DFT results

Ag<sub>3</sub>Sb<sub>11</sub> (Cm)
functional: PET-OMat-S (machine-learned potential)
volume per atom: 34.4 Å³ per atom

Al<sub>8</sub>Pt<sub>3</sub>Ni (Pm-3m)
functional: MACE-MPA-0 (machine-learned potential)
volume per atom: 16.9 Å³ per atom

ordered In<sub>0.8</sub>Al<sub>0.2</sub>P<sub>0.6</sub>Sb<sub>0.4</sub> (Imm2)
functional: LDA
volume per atom: 27.1 Å³ per atom

K2Ca2BiAs (P4mm), -0.75% biaxial strain in the (001) plane
functional: LDA
volume per atom: 34.2 Å³ per atom

GaHg<sub>3</sub>Sr (I4mm), uniaxial strain ∥ [100]: -0.75%
functional: r2SCAN
volume per atom: 25.3 Å³ per atom

ordered AlP<sub>0.4</sub>As<sub>0.6</sub> (I-4m2), +1% (110) biaxial strain
functional: r2SCAN
volume per atom: 22.1 Å³ per atom

NiRhMo<sub>6</sub> (Pm-3)
functional: rev-vdW-DF2
volume per atom: 14.8 Å³ per atom

CuRh<sub>2</sub>Pt (Cmmm)
functional: HSE03
volume per atom: 13.7 Å³ per atom

Pd<sub>3</sub>W (I4/mmm), uniaxial strain ∥ [110]: +2%
functional: r2SCAN
volume per atom: 14.9 Å³ per atom

NbSiC2 (R3m)
functional: PBEsol
volume per atom: 12.1 Å³ per atom

InCuPdHf (F-43m)
functional: LDA
volume per atom: 16.0 Å³ per atom

Al<sub>3</sub>In<sub>3</sub>P<sub>2</sub>Sb<sub>4</sub> (P3m1)
functional: HSE06
volume per atom: 28.9 Å³ per atom